## the reaction HCHO* → HCO* + H* on Ru(0001) precovered with 5.9 C2H5 per nm², 1.02 nm² cell
r²SCAN+rVV10//rev-vdW-DF2 results
remark: the same calculation in rev-vdW-DF2 missed its lab check on clean surfaces' barriers; any barrier to entering the layer is left out
apparent activation energy relative to the gas-phase reactant: -0.78 eV